With r2SCAN+U, we obtain for rhodonite (MnO3Si) a shear modulus of 45.3 GPa, a tensile modulus of 118 GPa, a Poisson ratio (ν) of 0.31, a volumetric mass density of 3.74 g/cm³, a bulk modulus of 101 GPa and a universal anisotropic index of 0.62. In the lab, it shows a density of 3.72 g/cm³ (rhodonite, triclinic). In the lab, MnO3Si (clinopyroxene P21/c) shows a bulk modulus of 102 GPa. With DFT-r2SCAN, we obtain for orthorhombic Pd3RhV2 (Pmm2) a ρλ along the worst axis of 21.8 ×10⁻¹⁶ Ω m². Calculations on GdSiI (P-3m1) with r2SCAN+rVV10 yield a Re(ε) at 633 nm of 2.3 and an imaginary part of the dielectric function at 633 nm of 4.4. Calculations on tetragonal AgBaCoP (P4/nmm) with DFT-r2SCAN yield a mean Bader charge on barium atoms of 1.21 e, a mean Bader charge on cobalt atoms of 0.13 e, a mean Bader charge on silver atoms of -0.40 e and a mean Bader charge on phosphorus atoms of -0.93 e. With DFT-r2SCAN, we obtain for rhombohedral O12Ra3SrW2Zn2 (R3m) a zinc 3d occupation number per atom of 10, a barycentre of the filled part of the Zn 3d band referenced to the valence band edge Ev of -4.38 eV, a tungsten 5d occupation number per atom of 3.1, a barycentre of the filled part of the W 5d band referenced to the valence band edge Ev of -3.89 eV, an oxygen 2p occupation number per atom of 5.1 and a barycentre of the filled part of the O 2p band referenced to the valence band edge Ev of -1.95 eV. Calculations on monoclinic CaCo4Ga2Y2 (C2/m) with DFT-r2SCAN yield a shortest Co–Co bond length of 2.34 angstrom, a dNN(Co–Ga) of 2.42 angstrom, a dNN(Ca–Co) of 2.72 angstrom and a dNN(Y–Co) of 2.95 angstrom. With r2SCAN shifted to the HSE06 gap+SOC, we obtain for rhombohedral O3PbZr (R-3) a n⊥c (λ = 589 nm) of 2.30 and a refractive index for 589 nm light polarised parallel to the c-axis of 2.20. Experimentally, O3PbZr (Pbam) has a refractive index of 2.16 (at 589 nm, least principal value). Calculations on orthorhombic PdPt4Rh (Fddd) with DFT-r2SCAN yield a μ_0M_s of 0.33 T and a spin polarization ratio at the Fermi level of 0.0 %. With r2SCAN+rVV10, we obtain for K2Cu2NpTe4 (C2/m) a dNN(Cu–Te) of 2.63 angstrom, a dNN(Np–Te) of 3.04 angstrom and a dNN(K–Te) of 3.47 angstrom. Calculations on orthorhombic Ba2Bi3Zn2 (Cmcm) with r2SCAN+rVV10 yield an ε2^inter(0.5 eV) of 22, an ε2^inter(0.75 eV) of 16, an ε2^inter(1 eV) of 11, an ε2^inter(1.25 eV) of 11, an ε2^inter(1.5 eV) of 18 and an ε2^inter(2 eV) of 22. With DFT-r2SCAN, we obtain for monoclinic Ta10W (C2/m) a shortest Ta–Ta bond length of 2.80 angstrom and a dNN(Ta–W) of 2.80 angstrom. With DFT-r2SCAN, we obtain for tetragonal CoMgZn2 (I4/mmm) an avg. spin mag. moment per Co (own + induced) of 1.13 μ_B.